| Compound | Symmetry | Case | Functional | Maximum site-projected spin moment [μB] |
|---|---|---|---|---|
| rubidium potassium sodium antimonide (RbKNaSb) | F$\bar{4}$3m | neutral potassium vacancy, 32-atom cell | r2SCAN0 | 0.100 |